Simulation summary

amorphous SiO2 terminated with free OH groups at 1.4 per nm², etch step (*O)3Si(OH) + HF(g) → (*O)2SiF(OH) + *OH (HF breaking the Si-O back bond, with a neighbouring group of the surface as the proton's relay), Si site with initial Si-O bond lengths of 1.62, 1.64, 1.64 and 1.66 Å, cleavage of the 1.64 Å bond, 1.45 nm² surface cell | rev-vdW-DF2//r²SCAN+rVV10 (remark: not checked against measurements; one patch of a glass that a learned potential made; one site of one small amorphous model; the surface is metastable, as it has a lower form) | energy of adsorption before reaction (negative = favourable): -0.59 eV | energy of reaction from isolated reactants to product at the most favorable site sampled: -1.98 eV